Calculated properties

Crystal	Case	Method	Remark	Decimal log of the ratio of uptake rates on TiN(100) and on Si3N4 at 150 °C	Decimal log of the ratio of uptake rates on TiN(100) and on Si3N4 at 250 °C	Decimal log of the ratio of uptake rates on TiN(100) and on Si3N4 at 350 °C
clean (100) face of TiN versus amorphous Si3N4 carrying 4.3 NH2 and 4.3 NH groups per square nanometer	initial uptake of (2,4-dimethylpentadienyl)(ethylcyclopentadienyl)ruthenium after the inhibitor acetylacetone (enol) (100 Pa; a full layer wherever it stays), precursor partial pressure 10 Pa	transition-state theory on optB88-vdW//r2SCAN+rVV10 (no better than guessing on published processes)	r2SCAN+rVV10 missed its lab check on sticking probabilities; first steps on ideal surfaces, not a film's selectivity; one patch of a glass that a learned potential made; the slab has a lower form; this approach missed its lab check on selectivity; uptake on Si3N4 may be too low; uptake on TiN(100) is rough	2.0	1.6	1.2